{"compound": "bare NiAl(110)", "system": "bis(ethylcyclopentadienyl)ruthenium adsorbed on a full inhibitor layer of aniline (bound by aniline → C6H6N* + ½ H2; 4.3 per nm²), 0.92 nm² cell", "method": "r²SCAN+rVV10", "smallest adsorbate–inhibitor H–H separation [Å]": 2.13, "precursor Ru height above the top non-hydrogen atom of the undisturbed layer [Å]": 2.8, "net molecular charge in the adsorbed state (Bader partitioning) [e]": 0.00}
{"compound": "a-SiO2 (4.1 OH/nm²)", "system": "reaction RuCpEt(CO)2 → Ru(C5H5)Et(CO)* + CO (RuCpEt(CO)2 = dicarbonyl(cyclopentadienyl)(ethyl)ruthenium) at a full inhibitor layer of bis(dimethylamino)dimethylsilane (bound by SiMe2(NMe2)2 + H* → SiC4H12N* + C2H7N; 2.1 per nm²), less one molecule per cell,, supercell area 1.45 nm², p_gas = 10 Pa", "method": "transition-state theory on HSE06-D3(BJ)//r²SCAN+rVV10", "remark": "not checked against measurements; a product has no bond to the surface, and might desorb; from a constrained structure, not a true saddle; one patch of a glass that a learned potential made; the reference layer relaxed to a lower form; the slab has a lower form; with estimated vibrations", "log10(net TOF / s⁻¹) at 150 °C, without competing reactions": -22.8, "log10(net TOF / s⁻¹) at 250 °C, without competing reactions": -18.6, "log10(net TOF / s⁻¹) at 350 °C, without competing reactions": -15.8}
{"compound": "a-HfO2 (6.7 OH/nm²)", "system": "reaction O-H* + Y(MeCp)3 → O-Y(MeCp)2* + MeCpH (Y(MeCp)3 = tris(methylcyclopentadienyl)yttrium) at a full inhibitor layer of butanethiol (bound by BuSH + OH* → C4H9S* + H2O; 3.3 per nm²), cell footprint 1.19 nm²", "method": "r²SCAN+rVV10", "remark": "not checked against measurements; a spectator ligand has slipped on or left its metal; a surface atom is drawn up, over an unknown barrier; one patch of a glass that a learned potential made", "adsorbed-product state energy with respect to the isolated reactants [eV]": 0.83}
{"compound": "amorphous Al2O3 bearing 7.2 fluorine atoms per square nanometer", "system": "reaction Ru(EtCp)2 → Ru(EtCp)* + EtCp* (Ru(EtCp)2 = bis(ethylcyclopentadienyl)ruthenium), cell footprint 1.11 nm²", "method": "ωB97M-V//r²SCAN+rVV10", "remark": "not checked against measurements; one patch of a glass that a learned potential made; the slab has a lower form", "adsorbed-product state energy with respect to the isolated reactants [eV]": 1.73}
{"compound": "bare (111) face of copper", "system": "bis(cyclopentadienyl)dimethylhafnium adsorbed on a full inhibitor layer of acetylacetone (enol) (bound by Hacac → C5H7O2* + ½ H2; 2.7 per nm²), less one molecule per cell,, cell footprint 1.48 nm²", "method": "r²SCAN+rVV10", "shortest C–Cu distance between the molecule and the surface (C in the molecule, Cu in the surface) [Å]": 2.91, "precursor Hf height above the top non-hydrogen atom of the undisturbed layer [Å]": 1.5, "net molecular charge in the adsorbed state (Bader partitioning) [e]": -0.01}
{"compound": "clean TiN(100) surface", "system": "reaction C5H13O2Si* + H2O → C5H14O3Si + H* at a full inhibitor layer of trimethoxy(propyl)silane (bound by Si(nPr)(OMe)3 → SiC5H13O2* + CH3O*; 1.7 per nm²), cell footprint 1.78 nm²", "method": "rev-vdW-DF2//r²SCAN+rVV10", "remark": "r2SCAN+rVV10 missed its lab check on layers' densities and losses; its electronic state is in doubt; other bonds change too", "adsorbed-product state energy with respect to the isolated reactants [eV]": 0.06, "product desorption energy [eV]": 1.01}
{"compound": "amorphous Si3N4 surface with 4.3 F atoms and 4.3 NH groups per nm²", "system": "bis(cyclopentadienyl)ruthenium adsorbed, cell footprint 1.16 nm²", "method": "r²SCAN+rVV10", "remark": "one patch of a glass that a learned potential made; the slab has a lower form", "shortest Ru–H distance between the molecule and the surface (Ru in the molecule, H in the surface) [Å]": 2.76, "net molecular charge in the adsorbed state (Bader partitioning) [e]": 0.03}
{"compound": "bare (0001) face of ruthenium", "system": "reaction Ru(tmm)(CO)3 → Ru(tmm)(CO)2* + CO* (Ru(tmm)(CO)3 = tricarbonyl(trimethylenemethane)ruthenium) at a full inhibitor layer of dichlorodimethylsilane (bound by SiMe2Cl2 → SiC2H5Cl2* + ½ H2; 2.5 per nm²), less one molecule per cell,, supercell area 1.57 nm², p_gas = 10 Pa", "method": "transition-state theory on r²SCAN+rVV10", "remark": "not checked against measurements; the inhibitors move aside, over an unknown barrier; with estimated vibrations", "base-10 logarithm of the reverse rate coefficient in s⁻¹ at 250 °C": 11.4, "log10 of the reaction probability at 250 °C": 0.0}